pair of neutral Pd and Re atoms in vacuum, lowest electronic state found, spin-unrestricted / scalar-relativistic r²SCAN / expectation value of S² (1.5 Å apart) 0.76 / expectation value of S² (1.6 Å apart) 3.77 / expectation value of S² (1.8 Å apart) 8.79 / expectation value of S² (2 Å apart) 8.80 / expectation value of S² (2.2 Å apart) 8.84
surface-fluorinated bixbyite Y2O3(111) (F coverage: 3.1 atoms/nm²), reaction Y(CH3)* + F* + CH4(g) → Y(CH3)2* + HF(g) at a top Y atom (originally bonded to 3 O and 3 F), 1.94 nm² cell / ωB97M-V//r²SCAN+rVV10 (remark: not checked against measurements; a state may be metastable) / reaction energy of the ligand's uptake 3.01 eV